{"formula": "GeHfLiRh", "sg": "F-43m", "xc": "DFT-r2SCAN", "remark": "doubtful: two programs disagree under PBEsol", "hole mass (harmonic mean over directions) [m_e]": 0.546}
{"formula": "Cd2MgTe5Zn2", "sg": "P1", "xc": "DFT (LDA)", "hole mass (harmonic mean over directions) [m_e]": 0.199}